formula  space group  case  functional  remark  result
hydroxylated α-cristobalite SiO2(101) with 4.9 single silanols per nm²  -  reaction O-V(NMe2)3* + H2O → O-V(NMe2)2(OH)* + HNMe2 (co-reactant's ligand exchange; following O-H* + V(NMe2)4 → O-V(NMe2)3* + HNMe2; the grafted V is bonded to one O of the surface), 1.63 nm² cell  transition-state theory on ωB97M-V//r²SCAN+rVV10  r2SCAN+rVV10 missed its lab check on barriers; the reference surface isn't in its lowest form; the reference surface relaxed to a lower form  log rate (base 10, s⁻¹ per free site) with the gas at 1 Torr as the initial state, at 100 °C 3.0; log rate (base 10, s⁻¹ per free site) with the gas at 1 Torr as the initial state, at 200 °C 2.5; log rate (base 10, s⁻¹ per free site) with the gas at 1 Torr as the initial state, at 300 °C 2.3; log rate (base 10, s⁻¹ per free site) with the gas at 1 Torr as the initial state, at 400 °C 2.1; log k (base 10, s⁻¹) referenced to the adsorbed state, T = 100 °C 8.0; log k (base 10, s⁻¹) referenced to the adsorbed state, T = 200 °C 8.8
monoclinic HfO2  P21/c  C on O's site next to Ta on Hf's site, charge +2, spin 1/2, on the O site with 3 Hf at a mean 2.08 Å, about C1 symmetry, nucleus: Hf with 6 O at 2.06 to 2.24 Å and 1 C at 2.28 Å, 2.28 Å from the atom with the most spin  DFT-HSE06  hardly checked against measurements for such a metal; the isotropic part lacks core polarization  ¹⁷⁷Hf A-tensor eigenvalue of smallest magnitude -11.6 MHz; intermediate-magnitude principal value of the ¹⁷⁷Hf hyperfine tensor -13.7 MHz; ¹⁷⁷Hf HFC principal value Aii (greatest in magnitude) -14.9 MHz